Computed values

## OH-terminated m-HfO2(-111) (terminal OH: 2.3 nm⁻², bridging OH: 2.3 nm⁻²), C atom (in C4H12N2Zr; bonded to 3 H and N; one of 4 alike) of the adsorbed product of the step O-H* + O-Zr(NMe2)3* → (O)2Zr(NMe2)2* + HNMe2 (earlier: Zr(NMe2)4 binds at O-H and loses NMe2 as HNMe2), θ = 0.76 nm⁻²
PBEsol ΔSCF on r2SCAN+rVV10 geometries results
remark: its lab check passed, but had no case like this; the product may have lower forms
C 1s binding energy (referenced to the vacuum level of the adsorbate-free surface, calibrated to one measured line): 290.45 eV